Simulation summary

MgZr4N5 (C2/m), spin-orbit: if heavy
functional: phonons alone in r2SCAN, at 300 K
resistivity due to electron-phonon scattering at room temperature: 26.79 μΩ-cm
electron mean free path λ at room temperature (r2SCAN, with any SOC correction): 4.8 nm